First-principles data

Calculations on SrCaSb4O12 in P-31m with MACE-MPA-0 (machine-learned potential) (remark: without LO-TO splitting) yield a top optical phonon of 642 cm⁻¹.

With DFT-LDA, we obtain for SnPb4SeTe4 in R3m a volume of 31.4 Å³ per atom.